According to r2SCAN+rVV10, the band of the torsion of OH bonded to Si (one mode per cell) at the reacting site before the step O-H* + O-MoOCl3* → (O)2MoOCl2* + HCl (earlier: MoOCl4 binds at O-H and loses Cl as HCl) on amorphous SiO2 with a surface OH density of 4.1 nm⁻² (lateral cell size 1.5 nm²) (remark: not checked against measurements; one small patch, and a learned potential made the glass; less sure, as it couples to atoms that were held) has an infrared intensity (per cell, field normal to the surface) of 19 km/mol.